First-principles data

Crystal; Symmetry; Theory; Result
monoclinic Pb₂InGaTe₅; No. 8; r2SCAN+rVV10; "mass per unit volume 6.28 g cm⁻³; E_coh per atom 3.04 eV per atom"
orthorhombic La₃Ag₃Al₂; No. 47; r2SCAN; "mass per unit volume 6.52 g cm⁻³; energy relative to competing phases 67 meV atom⁻¹; E_coh per atom 3.78 eV per atom; DOS(E_F) 0.88 per eV per atom"
cubic Ta₂V₆Ru₁₆ZnGe₇; No. 225; r2SCAN; "mass per unit volume 10.83 g cm⁻³; energy relative to competing phases -1 meV atom⁻¹; E_coh per atom 5.84 eV per atom; DOS(E_F) 0.15 per eV per atom"
cubic ErMo₃; No. 225; r2SCAN; "mass per unit volume 10.90 g cm⁻³; energy relative to competing phases 329 meV atom⁻¹; DOS(E_F) 1.04 per eV per atom"
monoclinic C₉S; No. 12; r2SCAN+rVV10; "mass per unit volume 2.24 g cm⁻³; energy relative to competing phases 139 meV atom⁻¹; E_coh per atom 7.11 eV per atom"
CuMoO4; C2/m; r2SCAN; "mass per unit volume 5.00 g cm⁻³; energy relative to competing phases 77 meV atom⁻¹; E_coh per atom 5.05 eV per atom"
cubic ScAgC; No. 216; r2SCAN; "mass per unit volume 6.32 g cm⁻³; energy relative to competing phases 463 meV atom⁻¹; E_coh per atom 4.78 eV per atom"
hexagonal BiSb₂Se₅; No. 194; r2SCAN+rVV10; "mass per unit volume 6.39 g cm⁻³; energy relative to competing phases 101 meV atom⁻¹; E_coh per atom 2.92 eV per atom; DOS(E_F) 0.41 per eV per atom"